Simulation summary

At the r2SCAN level, Ni$_{4}$Cu$_{3}$Si (I4/mmm, tetragonal) shows an optical absorption per unit volume of a small spherical particle in water between 400 and 700 nm of 21 μm²/μm³ and an optical absorption per unit volume of a small spherical particle in water between 700 and 1350 nm of 4.4 μm²/μm³.
According to r2SCAN+rVV10, BaCuBi (P6$_{3}$/mmc, hexagonal) has an optical absorption per unit volume of a small spherical particle in water between 400 and 700 nm of 15 μm²/μm³ and an optical absorption per unit volume of a small spherical particle in water between 700 and 1350 nm of 1.7 μm²/μm³.
According to r2SCAN, Nb$_{6}$NiGa$_{2}$ (P$\bar{6}$2m, hexagonal) has an optical absorption per unit volume of a small spherical particle in water between 400 and 700 nm of 12 μm²/μm³ and an optical absorption per unit volume of a small spherical particle in water between 700 and 1350 nm of 3.7 μm²/μm³.
According to r2SCAN+rVV10, GeP (R3m, rhombohedral) has an optical absorption per unit volume of a small spherical particle in water between 400 and 700 nm of 2.0 μm²/μm³ and an optical absorption per unit volume of a small spherical particle in water between 700 and 1350 nm of 0.05 μm²/μm³.
According to r2SCAN, Y$_{4}$CSeS$_{2}$ (P2/m, monoclinic) has an optical absorption per unit volume of a small spherical particle in water between 400 and 700 nm of 20 μm²/μm³ and an optical absorption per unit volume of a small spherical particle in water between 700 and 1350 nm of 18 μm²/μm³.
According to r2SCAN, Sr2ZnGa3 (Cm) has an optical absorption per unit volume of a small spherical particle in water between 400 and 700 nm of 12 μm²/μm³ and an optical absorption per unit volume of a small spherical particle in water between 700 and 1350 nm of 4.4 μm²/μm³.
According to r2SCAN, Ba$_{2}$Au$_{3}$Al$_{4}$Sn (P$\bar{4}$m2, tetragonal) has an optical absorption per unit volume of a small spherical particle in water between 400 and 700 nm of 19 μm²/μm³ and an optical absorption per unit volume of a small spherical particle in water between 700 and 1350 nm of 5.8 μm²/μm³.
At the r2SCAN+rVV10 level, HgSn$_{4}$Se$_{8}$ (R$\bar{3}$m, rhombohedral) shows an optical absorption per unit volume of a small spherical particle in water between 400 and 700 nm of 6.9 μm²/μm³ and an optical absorption per unit volume of a small spherical particle in water between 700 and 1350 nm of 12 μm²/μm³.